[DFT (PBEsol)] Ag₂SrSeTe in P3m1, #156, neutral Sr vacancy, supercell size: 30 atoms (remark: doubtful): net spin moment of the cell = 0.028 μB
[r2SCAN meta-GGA] lithium strontium silver oxide (LiSr₂AgO₄) in P4/mmm, #123, neutral Ag-on-Li antisite, supercell size: 32 atoms (remark: doubtful): net spin moment of the cell = 0.222 μB, largest spin moment on one atom = 0.078 μB
[DFT (PBEsol)] Cs₂GeCl₅Br in I4mm, #107, Te-for-Br substitution, 1 of 4 replaced: net spin moment of the cell = 1 μB, largest spin moment on one atom = 0.460 μB
[rev-vdW-DF2] lithium strontium chromium fluoride (LiSrCrF₆) in P312, #149, neutral Sr self-interstitial, supercell size: 27 atoms: net spin moment of the cell = 11 μB, largest spin moment on one atom = 3.655 μB
[DFT (PBEsol)] CaNa₂P₂O₇ in P-1, #2, neutral Na vacancy (4-fold site), supercell size: 48 atoms: net spin moment of the cell = 1 μB, largest spin moment on one atom = 0.090 μB
[r2SCAN+D3(BJ)] 2H-MoS₂, Cu-for-Mo substitution, doped with 25% copper (remark: doubtful): net spin moment of the cell = 0.128 μB, largest spin moment on one atom = 0.037 μB
[r2SCAN+D3(BJ)] vanadium selenide (VSe) in Cmcm, #63, Au-for-vanadium substitution, 1 of 16 replaced (remark: doubtful: the moment doesn't fit the electron count, so bands are partly filled on this k-mesh): net spin moment of the cell = 3.321 μB, largest spin moment on one atom = 2.539 μB
[DFT (PBEsol)] pseudowollastonite-type SrSiO₃, In-for-Sr substitution (site 2 of 2), 1 of 6 replaced: net spin moment of the cell = 1 μB, largest spin moment on one atom = 0.237 μB
[r2SCAN+D3(BJ)] rubidium lithium lutetium chloride (Rb₂LiLuCl₆) in Fm-3m, #225, S-for-Cl substitution, 1 of 24 replaced: net spin moment of the cell = 1 μB, largest spin moment on one atom = 0.637 μB
[DFT-LDA] chalcopyrite InCuTe₂, Ti-for-In substitution, 1 of 10 replaced (remark: doubtful: the moment doesn't fit the electron count, so bands are partly filled on this k-mesh): net spin moment of the cell = 0.763 μB, largest spin moment on one atom = 0.922 μB
[DFT (PBEsol)] Hg₃PI₃ in Pm, #6, Tl-for-Hg substitution (2-fold site), 1 of 12 replaced (remark: doubtful: the moment doesn't fit the electron count, so bands are partly filled on this k-mesh): net spin moment of the cell = 0.750 μB, largest spin moment on one atom = 0.133 μB
[r2SCAN meta-GGA] Mn-Pt compound MnPt₇ in I4/mmm, #139, neutral Mn vacancy, supercell size: 32 atoms (remark: doubtful): net spin moment of the cell = 6.012 μB
[OFR2] Zr₂HfSSe₅ in P3m1, #156, As-for-Se substitution (site 3 of 5), 1 of 20 replaced (remark: doubtful): net spin moment of the cell = 0.333 μB, largest spin moment on one atom = 0.049 μB
[r2SCAN meta-GGA] Fe₃Sr₃Si₂SbO₁₄ in P321, #150, Zn-for-Fe substitution, 1 of 6 replaced (remark: not the ground state): net spin moment of the cell = 24 μB, largest spin moment on one atom = 3.906 μB
[r2SCAN+rVV10] Ga₃Pb₃Ge₂SbO₁₄ in P321, #150, Cu-for-Pb substitution, 1 of 6 replaced: net spin moment of the cell = 1 μB, largest spin moment on one atom = 0.675 μB
[AK13] BaTiO3 in Amm2, Mg substituting for Ti, 1 in 8 (remark: doubtful: the moment doesn't fit the electron count, so bands are partly filled on this k-mesh): net spin moment of the cell = 1.203 μB, largest spin moment on one atom = 0.128 μB
[HLE17] hexagonal perovskite NiBaO₃, Au-for-Ni substitution, 1 of 6 replaced: net spin moment of the cell = 0.991 μB, largest spin moment on one atom = 0.468 μB
[r2SCAN+D3(BJ)] barium scandium ruthenium oxide (Ba₂ScRuO₆) in Fm-3m, #225, neutral Ba self-interstitial, supercell size: 30 atoms (remark: not the ground state): net spin moment of the cell = 7 μB, largest spin moment on one atom = 1.644 μB
[r2SCAN+D4] bismuth copper oxide (Bi₂CuO₄) in P4/ncc, #130, Cl-for-O substitution, 1 of 16 replaced (remark: not the ground state): net spin moment of the cell = 3 μB, largest spin moment on one atom = 0.570 μB
[DFT-LDA] Ba₃SSe₂ in P-3m1, #164, N-for-S substitution, 1 of 4 replaced: net spin moment of the cell = 1 μB, largest spin moment on one atom = 0.809 μB
[r2SCAN+D3(BJ)] MoWS₃Se in Imm2, #44, Fe-for-Mo substitution (site 1 of 2), 1 of 4 replaced: net spin moment of the cell = 2.093 μB, largest spin moment on one atom = 2.471 μB
[WC] AuCr4GaS8 in F-43m, neutral S vacancy (next to 1 Au and 3 Cr), 28-atom cell (remark: not the ground state; doubtful: the moment doesn't fit the electron count, so bands are partly filled on this k-mesh): net spin moment of the cell = 25.19 μB, largest spin moment on one atom = 3.471 μB
[r2SCAN+rVV10] kyanite (Al2SiO5) in P-1, Ir substituting for Si (site 2 of 2), 1 in 4: net spin moment of the cell = 1 μB, largest spin moment on one atom = 0.470 μB
[r2SCAN meta-GGA] Heusler FeCo₂Si, Sb-for-Co substitution, 1 of 16 replaced (remark: doubtful): net spin moment of the cell = 46.98 μB